SrHF [P4/nmm], (101) surface, 13.3 Å film by LAK (remark: doubtful: it includes the strain energy of another functional's geometry) → specific surface energy 0.43 J m-2
TaWSi4 [P4/mmm], (110) surface, 11.4 Å film by SOGGA → WF 4.25 eV